Computed values

When an O atom (bonded to 4 Zn; 3.18 Å from the defect) at an O vacancy holding one H (charge +1; as H on metal; the missing O was bonded to 1 Ga and 2 Zn; nearest metals Ga at 1.8 Å, Zn at 2.1 Å, Zn at 2.8 Å, Zn at 3.2 Å and Zn at 3.3 Å) in amorphous oxide with a metal composition of In:Ga:Zn = 1:1:4 is calculated with DFT (r2SCAN) (remark: such values missed their lab check; a learned potential made the glass), the ¹⁷O quadrupolar coupling constant C_Q is 1.83 MHz and the quadrupolar asymmetry is 0.84. When an O atom (bonded to 2 In and 1 Ga; 3.88 Å from the defect) at interstitial H (charge -1; as a hydroxyl; nearest metals In at 2.6 Å, Zn at 2.8 Å, In at 2.8 Å, In at 2.9 Å and In at 3.0 Å) in amorphous oxide with a metal composition of In:Ga:Zn = 3:1:1 is calculated with HSE06 on r2SCAN geometries (remark: such values missed their lab check; a learned potential made the glass; it may ionize in a larger cell; metals trap two of the electrons, and in HSE06 such forms are almost never as stable as charge +1; includes a lasting rearrangement of the glass), the ¹⁷O quadrupolar coupling constant C_Q is 5.42 MHz. We ran HSE06 on r2SCAN geometries on an O atom (bonded to 3 In at 2.07 to 2.09 Å) in amorphous oxide with a metal composition of In:Ga:Zn = 10:1:1 (defect-free, quenched sample 6) (remark: such values missed their lab check; a learned potential made the glass) and found that its ¹⁷O quadrupolar coupling constant C_Q is 5.22 MHz. We ran DFT (r2SCAN) on an O atom (bonded to 3 Ga; 2.89 Å from the defect) at an O vacancy (charge +2; the missing O was bonded to 3 Ga; nearest metals Ga at 1.9 Å, Ga at 2.4 Å, Ga at 2.7 Å, Ga at 3.0 Å and Ga at 3.2 Å) in amorphous form of Ga2O3 (remark: such values missed their lab check; a learned potential made the glass) and found that its ¹⁷O quadrupolar coupling constant C_Q is 6.21 MHz and its quadrupolar asymmetry is 0.15.